At the r2SCAN+rVV10 level, zinc-blende AlN co-doped with 2.08% Si on the cation sublattice and 2.08% C on the anion sublattice (stress-free, Al₄₇SiCN₄₇ SQS supercell, one configuration) (remark: not checked against measurements) shows an energy relative to the wurtzite-type (B4) structure of 47.4 meV per formula unit.
According to HSE06 on r2SCAN+rVV10 geometries, zb-AlN:Y with Y on 8.33% of cation sites (stress-free, Al₄₄Y₄N₄₈ SQS supercell, one configuration) (remark: not checked against measurements) has an energy relative to the wurtzite-type (B4) structure of 37.4 meV per formula unit.
At the LDA level, zinc blende AlN co-doped with 8.33% Be and 8.33% Si on the cation sites (stress-free, Al₄₀Be₄Si₄N₄₈ SQS supercell, one configuration) (remark: not checked against measurements) shows an energy relative to the wurtzite-type (B4) structure of 16.9 meV per formula unit.
At the GGA-PBEsol level, (Mg, Hf)-codoped Al₀.₇₅Sc₀.₂₅N in the rocksalt structure (2.08% and 2.08% of cation sites, respectively) (stress-free, Al₃₄Sc₁₂HfMgN₄₈ SQS supercell, one configuration) (remark: the same calculation in r2SCAN+rVV10 missed its lab check) shows an energy relative to the wurtzite-type (B4) structure of 64.4 meV per formula unit.